First-principles data

O vacancy near the interface of SiO₂ on the (0001) and (000-1) faces of 4H-SiC, depth 2.6 Å in a-SiO₂ from interface 1, on Si-face 4H-SiC (0001) / TASK (remark: one site in one model; shallow levels aren't counted) / stable charge with the Fermi level at the VBM of 4H-SiC: 2 e / stable charge with the Fermi level at the CBM of 4H-SiC: 0.00 e